Computed values

C6H18SSi2 (C2/c); r2SCAN+D3(BJ); calculated smallest direct gap 5.200 eV
NpI3, sheet; HISS; ionization energy 6.47 eV
ordered Cs0.5Rb0.5IO3 (Pm, No. 6); r²SCAN; electron effective mass 0.58 electron masses
Sn2C3Si3 (Amm2, No. 38); AM05; density of states within about 0.2 eV of the Fermi level 0.303 states/eV per atom
Ag4V (C2/m, No. 12); PET-OMat-S (machine-learned potential); elastic Debye temperature 229.6 K
C4H14I2CoN2O6 (P21/c, No. 14); PET-OMat-S (machine-learned potential); bulk modulus 12 GPa
L12-ordered AgCu3; r²SCAN (remark: doubtful); mean Fermi velocity 9.016 10⁵ m/s
CoRu4Mo3 (Cmm2, No. 35); PBEsol (remark: without LO-TO splitting); highest zone-center phonon 223 cm⁻¹
Ag2FeCuP2O8 (P-4); PBEsol; volume 13.1 Å³ per atom
Sr4SeTe3 (Cmmm), +2.4% uniaxial strain along [100], other dimensions held; BLYP+D3; hole mass (harmonic mean over directions) 0.399 m_e
XeF2 (I4/mmm, No. 139), pressure: 4 GPa; HSE06+D3; volume 18.3 Å³ per atom
Au5CaSi2 (Immm, No. 71); r²SCAN; longest distance from Ca to its first shell of neighbours 3.848 Å
ZrTi2N3 (I4/mmm), -1.5% uniaxial strain along [110]; r²SCAN; density of states within about 0.2 eV of the Fermi level 0.375 states/eV per atom; energy relative to the unstrained cell 3.862 meV/atom; uniaxial stress, positive in tension -8.133 GPa
Bi2TeO6 (Cmce, No. 64), biaxially strained by -3% in the (100) plane, cell otherwise fixed; r²SCAN (remark: doubtful); energy relative to the unstrained cell 25.25 meV/atom
MoVNb2 (P4/mmm, No. 123); vdW-DF3-opt1; volume 15.9 Å³ per atom
AlNi7 (Fm-3m, No. 225); SevenNet-0 (machine-learned potential); shear modulus (Hill average) 79.45 GPa; Young's modulus (Hill average) 209.6 GPa; elastic constant C11 250.5 GPa; elastic constant C12 163.9 GPa; elastic constant C44 119.3 GPa; Poisson's ratio (Hill average) 0.319